Computed values

Compound, Symmetry, System, Functional, Result
Zr2Ni2AlBi, "I-42d, tetragonal", -, r2SCAN, modulus of rigidity (G) 74.8 GPa; elastic modulus (E) 187 GPa; negative ratio of transverse to axial strain 0.25; density 7.88 g/cc; B 124 GPa; A^U 0.07
Pd6SnBi, "P4/mmm, tetragonal", -, r2SCAN, modulus of rigidity (G) 46.5 GPa; elastic modulus (E) 127 GPa; negative ratio of transverse to axial strain 0.36; density 12.1 g/cc; B 151 GPa; A^U 0.16
ScCdSn, Cmmm, -, r2SCAN, "L* 82; a* -1; CIELAB b* (+ yellow, − blue) 3; CIELAB chroma C* 3"
GdCu2Si2, "I4/mmm, tetragonal", -, r2SCAN, d ln M/d ln V 0.02; B 123 GPa
HoAuSn, "P6_3mc, hexagonal", 119Sn Mössbauer spectroscopy, r2SCAN, "δIS (Sn, rel. to CaSnO3 or SnO2) 1.67 mm/s; quadrupole splitting (QS) at the Sn site -0.72 mm/s; principal component of the electric field gradient at the tin site 8.63 ×10²¹ V/m²; asymmetry parameter of the electric field gradient at Sn 0.00"
YZnSn2, "P4/nmm, tetragonal", -, r2SCAN, mean Y Bader volume 16.8 Å3; mean Zn Bader volume 17.8 Å3; mean Sn Bader volume 29.2 Å3
Rb2(O2)F2, P21/c, -, r2SCAN shifted to the HSE06 gap, "threshold energy for direct absorption of 1 per micrometer 3.81 eV; calculated absorption onset relative to the band gap 0.24 eV; threshold energy for direct absorption of 10 per micrometer 9.29 eV; α_direct at λ = 589 nm 0.00 per μm; ideal solar cell efficiency η (thickness L = 0.5 μm, direct absorption) 0.4 %"
C8H14F3PS, "P-1, triclinic", -, r2SCAN+rVV10, principal component of the electric field gradient at the phosphorus site 4.78 ×10²¹ V/m²; asymmetry parameter of the electric field gradient at P 0.26; principal component of the electric field gradient at the sulfur site 19.7 ×10²¹ V/m²; asymmetry parameter of the electric field gradient at S 0.07; absolute value of the nuclear quadrupole coupling constant of sulfur 33.1 MHz; highest nuclear quadrupole resonance frequency of sulfur 16.5 MHz
BaCaCuGe2Si, "Fmmm, orthorhombic", -, r2SCAN, 5d-projected local density of states at the Fermi level per eV per barium atom 0.18; 3d-projected local density of states at the Fermi level per eV per calcium atom 0.17; 3d-projected local density of states at the Fermi level per eV per copper atom 0.049; 4s-projected local density of states at the Fermi level per eV per germanium atom 0.005; 4p-projected local density of states at the Fermi level per eV per germanium atom 0.16; 3p-projected local density of states at the Fermi level per eV per silicon atom 0.16
Cr6RuSi, "Pm-3, cubic", -, r2SCAN, ωp 0.84 eV; root-mean-square Fermi velocity 1.55 ×10⁵ m/s; resistivity–mean free path product (ρλ) 121 ×10⁻¹⁶ Ω m²
TaZnGa2, "P4/mmm, tetragonal", -, r2SCAN, mean Ta Bader volume 16.1 Å3; mean Zn Bader volume 13.8 Å3; mean Ga Bader volume 15.6 Å3
YNi3ZnAl, "P2/m, monoclinic", -, r2SCAN, Y 4d PDOS per atom integrated over occupied states 2.3; occupied Y 4d band center relative to the Fermi level -2.58 eV; Ni 3d PDOS per atom integrated over occupied states 8.9; occupied Ni 3d band center relative to the Fermi level -1.89 eV; Zn 3d PDOS per atom integrated over occupied states 9.9; occupied Zn 3d band center relative to the Fermi level -7.53 eV
SrPdAuGa2, "I-4m2, tetragonal", -, r2SCAN, distance between the nearest gold and gallium atoms 2.57 Å; distance between the nearest palladium and gallium atoms 2.57 Å; distance between the nearest strontium and palladium atoms 3.39 Å
LaAlSi, "I-4m2, tetragonal", -, r2SCAN, spectral position of the reflectivity minimum 470 nm; R at the reflectance dip 43 %
AuSbP2F12, "P2_1/c, monoclinic", -, r2SCAN+rVV10, P 3p PDOS per atom integrated over occupied states 1.4; P 3p-band center vs. VBM (occupied states) -6.33 eV; F 2p PDOS per atom integrated over occupied states 5.5; F 2p-band center vs. VBM (occupied states) -4.61 eV
Nb3Sb(PO4)6, "Pc, monoclinic", -, r2SCAN shifted to the HSE06 gap, static refractive index n(0) 1.88; ε∞ 3.52; refractive index at 589 nm 1.95; birefringence in the long-wavelength limit 0.012; optical birefringence at 589 nm 0.015; νd 13